Simulation summary

## WMn$_2$Fe$_2$B$_5$ (space group I4$_1$/a, #88)
r2SCAN results
remark: the magnetic order is undecided
magnetization M: 0.9 μB/atom

## SbAsF6 (space group Pm)
r²SCAN+D4 results
V/N: 16 Å³/atom

## (NH2S2Cl)2(S2Cl2)(Cl2)2 (space group C2)
r²SCAN+D4 results
magnetization M: 0.0 μB/atom

## LiGdBi (space group Pnma, #62)
PBEsol results
PBEsol energy gap between non-f states at the valency found in the Hubbard-I limit: 0.0 eV

## Sr2LuBiO6 (space group P21/c)
r2SCAN results
magnetization M: 0.0 μB/atom

## CuAl$_2$Cl$_7$ (space group Cc, #9)
r²SCAN+rVV10 results
V/N: 24 Å³/atom

## KSbF6 (space group R-3m)
r²SCAN0 results
V/N: 15 Å³/atom

## PaO2F (space group Cmcm)
r²SCAN+rVV10 results
formation energy from the elements: -3.9 eV/atom